{"formula": "Ru(chd)(CO)3 adsorbed on Al-terminated RuAl(100) precovered with 16.1 H per nm²", "case": "1.61 nm² cell, chd: 1,3-cyclohexadiene", "xc": "rev-vdW-DF2", "shortest bond from adsorbate Ru to surface Al [Å]": 2.95, "shortest bond from adsorbate C to surface Al [Å]": 2.03, "shortest bond from adsorbate O to surface Al [Å]": 1.87, "longest Ru-C bond length within the adsorbate [Å]": 2.27, "longest C-C bond length within the adsorbate [Å]": 1.53, "longest C-O bond length within the adsorbate [Å]": 1.30}